Calculated properties

MgP<sub>2</sub>O<sub>6</sub> (space group C2/c, No. 15)
functional: r2SCAN+U, scaled to measurement
Mn²⁺ emission energy (r2SCAN+U): 2.03 eV

β-MgCl<sub>2</sub>
functional: r2SCAN+U, scaled to measurement
Mn²⁺ emission energy (r2SCAN+U): 1.91 eV

Ca2PbAlF9 (space group P-1)
functional: r2SCAN+U, scaled to measurement
Mn²⁺ emission energy (r2SCAN+U): 2.38 eV

CaHf(BO<sub>3</sub>)<sub>2</sub> (space group R-3, No. 148)
functional: r2SCAN+U, scaled to measurement
Mn²⁺ emission energy (r2SCAN+U): 2.28 eV